Calculated properties

Within r2SCAN meta-GGA, HfZrCl8 (space group P2) (remark: doubtful: it includes the strain energy of another functional's geometry) is found to have an enthalpy of formation of -2.1 eV atom⁻¹.

Within DFT-LDA, CoCuAl (space group I4mm) (remark: doubtful: it includes the strain energy of another functional's geometry) is found to have an enthalpy of formation of -0.3 eV atom⁻¹.

Within DFT (PBEsol), TaMo2SbN2 (space group P4mm) is found to have an enthalpy of formation of -0.2 eV atom⁻¹.

Within PBE+D3(BJ), an atomically thin sheet of BaZrTe6 (space group Amm2) (1 monolayer) is found to have an enthalpy of formation of -0.6 eV atom⁻¹.